First-principles data

Within r²SCAN, Mg5Pt20Zn13Sn2 (space group I4) (close pair) (remark: doubtful) is found to have a defect pairing energy (negative when pairing is favourable) of 0.268 eV.

Ti4Al7Ge (space group C2) (far pair) was studied in vdW-DF3-opt1 (remark: doubtful: it includes the strain energy of another functional's geometry), where its defect pairing energy (negative when pairing is favourable) equals 0.088 eV.

Within PBEsol+U, Zn4In4PO9 (space group Cm) (close pair) (remark: doubtful: it includes the strain energy of another functional's geometry) is found to have a defect pairing energy (negative when pairing is favourable) of -0.960 eV.

Within r²SCAN, Rh6Bi3Te8Se (space group P1) (far pair) is found to have a defect pairing energy (negative when pairing is favourable) of -0.015 eV.

Within GGA-PBEsol, Zr6Si2O15F (space group Cm) (far pair) (remark: doubtful: the reference from which the result counts may be unsound) is found to have a defect pairing energy (negative when pairing is favourable) of -0.909 eV.

Within GGA-PBEsol, Pb6Sn2Se2AsTe5 (space group Cm) (far pair) (remark: doubtful) is found to have a defect pairing energy (negative when pairing is favourable) of -0.108 eV.

La3Y6In9Bi2Te16 (space group P1) (middle pair) was studied in PET-OMat-S (machine-learned potential), where its defect pairing energy (negative when pairing is favourable) equals 0.072 eV.

Within PET-OMat-S (machine-learned potential), Cd9Al2Zn13O24 (space group Cm) (close pair) (remark: doubtful: the cells may differ in a second way, such as a distortion that only some of them made, so their differences needn't come from the stated change) is found to have a defect pairing energy (negative when pairing is favourable) of 0.709 eV.

Hf7TiIr4 (space group Cm) (far pair) was studied in PET-OMAD-S (machine-learned potential) (remark: doubtful: the cells may differ in a second way, such as a distortion that only some of them made, so their differences needn't come from the stated change), where its defect pairing energy (negative when pairing is favourable) equals 0.210 eV.

Be25As2Te27 (space group Imm2) (close pair) was studied in OFR2 (remark: doubtful: it includes the strain energy of another functional's geometry), where its defect pairing energy (negative when pairing is favourable) equals -1.781 eV.

Within r2SCAN+SOC, Ga7HgP4As4 (space group P1) (far pair) (remark: doubtful: it includes the strain energy of another functional's geometry) is found to have a defect pairing energy (negative when pairing is favourable) of -1.215 eV.

Within PET-OMAD-S (machine-learned potential), In4Ga4Te7I (space group Cm) (close pair) is found to have a defect pairing energy (negative when pairing is favourable) of 0.112 eV.